Computed values

Zr₄YO₉ [P1], S dopant on an O site (site 4 of 9), 11.1% S doping
functional: PBEsol
density of states within about 0.4 eV of the Fermi energy: 0.256 states/eV per atom

Pb4Sn3S2Te5 [P1], Li substituting for Sn (next to 3 S and 3 Te), 1 in 6
functional: PBEsol
substitutional energy: -0.94 eV

GaAgSTe [Cc]
functional: mBEEF
electron effective mass: 0.13 mₑ

δ-Pd2Al3 [P-3m1], Cu substituting for Al (11-fold site), 5.56% Cu
functional: HSE06
density of states within about 0.4 eV of the Fermi energy: 0.230 states/eV per atom